{"formula": "layer of atomically adsorbed O on the NiSi(010) face terminated by both Ni and Si", "case": "axes b < a < c, 10.4 O atoms/nm²", "xc": "BEEF-vdW on rescaled rev-vdW-DF2 geometries", "remark": "the same calculation in rev-vdW-DF2 missed its lab check on pure metals", "layer adsorption energy per O atom, referenced to H2O(g) minus H2(g), exothermic negative [eV]": -1.11}
{"formula": "stepped Ir(211) carrying a layer of O atoms", "case": "15.1 at./nm² of O", "xc": "RPBE on rescaled rev-vdW-DF2 geometries", "remark": "the same calculation in rev-vdW-DF2 missed its lab check on pure metals", "layer adsorption energy per O atom, referenced to H2O(g) minus H2(g), exothermic negative [eV]": 1.36}